rev-vdW-DF2 run on bare Rh(111), ordered monolayer of the sulfonic acid C8H18O3S (R-SO3H → RSO3* + ½ H2, R = octyl), 4.6 molecules per nm², 2 per cell (remark: this kind of calculation missed its lab check; such tilts were far too large) finished: avg. tail tilt vs. surface normal = 37 degrees
rev-vdW-DF2 run on bare ZnO(10-10) in the wurtzite structure, ordered monolayer of the phosphonic acid C6H6F9O3P (R-PO(OH)2 → RPO3H* + H*, R = 1H,1H,2H,2H-perfluorohexyl, H* on a surface anion), 2-molecule cell, 2.39 molecules/nm² (remark: this kind of calculation missed its lab check; such tilts were far too large) finished: avg. tail tilt vs. surface normal = 62.5 degrees
rev-vdW-DF2 run on pristine (0001) facet of Ti, ordered monolayer of the thiol C4H10S (R-SH → RS* + ½ H2, R = butyl), 2-molecule cell, 5.39 molecules/nm² (remark: this kind of calculation missed its lab check; r2SCAN+rVV10's magnetism here may be an artefact; such tilts were far too large; without spin, though the layer may be magnetic) finished: avg. tail tilt vs. surface normal = 30 degrees
rev-vdW-DF2 run on uncoated RuAl(110) substrate, ordered monolayer of the carboxylic acid C19H38O2 (R-COOH → RCOO* + ½ H2, R = octadecyl), 2-molecule cell, 3.19 molecules/nm² (remark: this kind of calculation missed its lab check; r2SCAN+rVV10's magnetism here may be an artefact; such tilts were far too large) finished: avg. tail tilt vs. surface normal = 57 degrees
rev-vdW-DF2 run on pristine (111) facet of Ag, ordered monolayer of the carboxylic acid C7HF5O2 (R-COOH → RCOO* + ½ H2, R = pentafluorophenyl), 2-molecule cell, 3.97 molecules/nm² (remark: this kind of calculation missed its lab check; such tilts were far too large) finished: avg. tail tilt vs. surface normal = 20.5 degrees
rev-vdW-DF2 run on pristine (111) facet of Al, ordered monolayer of the carboxylic acid C7H6O2 (R-COOH → RCOO* + ½ H2, R = phenyl), 2-molecule cell, 4.15 molecules/nm² (remark: this kind of calculation missed its lab check; such tilts were far too large) finished: avg. tail tilt vs. surface normal = 7.5 degrees
rev-vdW-DF2 run on bare Mo(110), ordered monolayer of the carboxylic acid C8H8O2 (R-COOH → RCOO* + ½ H2, R = benzyl), 4.77 molecules per nm², 2 per cell (remark: this kind of calculation missed its lab check; such tilts were far too large; a carboxylate has bent over, and binds through its carbon too) finished: avg. tail tilt vs. surface normal = 22 degrees
rev-vdW-DF2 run on uncoated NiAl(110) substrate, ordered monolayer of the carboxylic acid C12H25NO2 (R-COOH → RCOO* + ½ H2, R = 11-aminoundecyl), 2-molecule cell, 3.46 molecules/nm² (remark: this kind of calculation missed its lab check; such tilts were far too large) finished: avg. tail tilt vs. surface normal = 50.5 degrees